r2SCAN+SOC run on Na4H3F in I4/mmm finished: direction-averaged hole mass mh (harmonic mean) = 1.527 m₀